DFT results

crystal, symmetry, method, remark, E_f [eV atom⁻¹]
YScIn2N4, R-3m, optB88-vdW, doubtful: it includes the strain energy of another functional's geometry, -1.11
orthorhombic Tb2Mn3CoSi4, C222, PET-OMat-S (machine-learned potential), -, -0.68
rhombohedral PbZn4Se2Te3, R3m, r2SCAN+SOC, doubtful: it includes the strain energy of another functional's geometry, -0.54
tetragonal Ni2RhAl, P4/mmm, HSE, doubtful: it relaxed to a cell whose proportions differ from the given one's by over 8%, -0.60
orthorhombic calcium orthogermanate (Ca2GeO4), Fddd, WC, doubtful: it includes the strain energy of another functional's geometry, -2.63
trigonal CaSnTeO6, P312, r²SCAN, -, -1.95
tetragonal ZrAg2Au, I4/mmm, optB88-vdW, doubtful: it includes the strain energy of another functional's geometry, -0.17
orthorhombic ScGaO3, Pcca, r²SCAN, -, -2.89
hexagonal Ta2TiN3, P-62c, PET-OMat-S (machine-learned potential), -, -1.31
Li2BiSbSe4, P2/m, r2SCAN+D3(BJ), -, -0.78
tetragonal RbNa2SbO4, I-42m, SevenNet-0+D3(BJ) (machine-learned potential), -, -1.70
monoclinic Ag3AlGa2O6, C2/m, PBEsol+D3(BJ), doubtful: it includes the strain energy of another functional's geometry, -1.58